Simulation summary

formula; space group; system; method; magnetic moment of Os in the lowest-energy state [μ_B]; defect-induced volume change upon relaxation, lowest-energy state [Å3]; shortest Os–Al interatomic distance in the most stable configuration [Å]; shortest Os–V interatomic distance in the most stable configuration [Å]
V2AlC; P63/mmc; Os migration by the interstitial mechanism; r²SCAN; 0; 17.3; 2.26; 2.48